Crystal & System & Functional & Remark & Passivation reaction energy (negative if exothermic) exchanging atoms with graphite and H2 molecules (Fermi level at mid-gap of Si0.75Ge0.25) [eV] & Passivation reaction energy (negative if exothermic) from CH4, releasing 1/2 H2 (Fermi level at mid-gap of Si0.75Ge0.25) [eV] \\
\hline
SiO2/Si0.75Ge0.25(001) strained to Si & Si dangling bond (backed by two Si and one Ge, a centre of the Pb family) with added CH3 near the interface, 0.9 Å into the Si0.75Ge0.25 from interface 1 & HISS & one site in one model; the site was built around H, so may be tight; a lower structure may be missing; its depth differs with its charge; not checked against measurements & -1.98 & -0.53 \\